{"compound": "W2ZrTiSi2", "space_group": "I4mm", "method": "r2SCAN+SOC", "energy of formation [eV/atom]": -0.50}
{"compound": "Ge4S5O3", "space_group": "P1", "method": "HSE06", "energy of formation [eV/atom]": -0.77}
{"compound": "Al2Pd", "space_group": "Fm-3m", "method": "HSE06", "remark": "doubtful: it includes the strain energy of another functional's geometry", "energy of formation [eV/atom]": -0.72}
{"compound": "Cs3Bi3SeS5", "space_group": "Cm", "method": "r²SCAN", "energy of formation [eV/atom]": -0.91}
{"compound": "Ti2AuB2", "space_group": "Cmmm", "method": "SOGGA", "energy of formation [eV/atom]": -0.83}
{"compound": "VRbN2", "space_group": "Fd-3m", "method": "rev-vdW-DF2", "energy of formation [eV/atom]": -0.88}
{"compound": "Al2Hg2Sr", "space_group": "I4/mmm", "method": "HSE06", "energy of formation [eV/atom]": -0.35}
{"compound": "Mo2TaTi", "space_group": "Pmmm", "method": "PBEsol", "energy of formation [eV/atom]": -0.07}
{"compound": "In4P3Sb", "space_group": "I-42m", "method": "LDA", "energy of formation [eV/atom]": -0.16}
{"compound": "TaVNi6", "space_group": "Cmmm", "method": "SCAN", "remark": "doubtful: it includes the strain energy of another functional's geometry", "energy of formation [eV/atom]": -0.28}
{"compound": "BaCu2", "space_group": "P6/mmm", "method": "PBEsol", "energy of formation [eV/atom]": 0.03}
{"compound": "PbSi5", "space_group": "C2/m", "method": "LDA", "remark": "doubtful: it includes the strain energy of another functional's geometry", "energy of formation [eV/atom]": 0.18}
{"compound": "Al2In2Sr2Te5Se3", "space_group": "P1", "method": "r²SCAN", "energy of formation [eV/atom]": -1.10}
{"compound": "HgLi4N2", "space_group": "R-3m", "method": "PBEsol", "energy of formation [eV/atom]": -0.33}
{"compound": "Al2RhRu2Mo", "space_group": "P4mm", "method": "r²SCAN", "energy of formation [eV/atom]": -0.58}
{"compound": "BeZnS2", "space_group": "Pmc21", "method": "PET-OMat-S+D3(BJ) (machine-learned potential)", "energy of formation [eV/atom]": -0.99}
{"compound": "PbSnSi2S6", "space_group": "P312", "method": "r2SCAN+rVV10", "energy of formation [eV/atom]": -0.65}
{"compound": "GaInZnTe2S2", "space_group": "P1", "method": "PBEsol", "energy of formation [eV/atom]": -0.49}
{"compound": "GaIrV", "space_group": "P-62m", "method": "LAK", "remark": "doubtful: it includes the strain energy of another functional's geometry", "energy of formation [eV/atom]": -0.57}
{"compound": "TaRh2Ni", "space_group": "P4/mmm", "method": "optB88-vdW", "energy of formation [eV/atom]": -0.52}
{"compound": "PtPdGe", "space_group": "F-43m", "method": "MS1", "energy of formation [eV/atom]": -0.51}
{"compound": "Ni4PdCo", "space_group": "P3m1", "method": "HSE06", "energy of formation [eV/atom]": -0.09}
{"compound": "Ga2B3As3Sb2", "space_group": "Imm2", "method": "HSE06", "energy of formation [eV/atom]": 0.06}
{"compound": "TlHSe", "space_group": "Pm", "method": "HSE06", "remark": "doubtful: it includes the strain energy of another functional's geometry", "energy of formation [eV/atom]": -0.20}
{"compound": "SrPdP", "space_group": "P-6m2", "method": "HSE06", "energy of formation [eV/atom]": -1.11}
{"compound": "YLiS2", "space_group": "I4_1/amd", "method": "PET-OMat-S (machine-learned potential)", "energy of formation [eV/atom]": -1.87}
{"compound": "AlIn3SbAs3", "space_group": "Amm2", "method": "r²SCAN", "energy of formation [eV/atom]": -0.38}
{"compound": "LuLiTe2", "space_group": "R-3m", "method": "r2SCAN-L", "energy of formation [eV/atom]": -1.40}
{"compound": "Ga3Rh2Ir", "space_group": "P4/mmm", "method": "MS1", "energy of formation [eV/atom]": -0.64}
{"compound": "ordered TiZn0.75Hg0.25", "space_group": "I4/mmm", "method": "r²SCAN", "energy of formation [eV/atom]": -0.22}
{"compound": "Hg3Mn5S8", "space_group": "P3m1", "method": "PET-OMat-S (machine-learned potential)", "remark": "not the ground state", "energy of formation [eV/atom]": -0.38}
{"compound": "Al4SbN3", "space_group": "P21", "method": "AM05", "remark": "doubtful: it includes the strain energy of another functional's geometry", "energy of formation [eV/atom]": -0.78}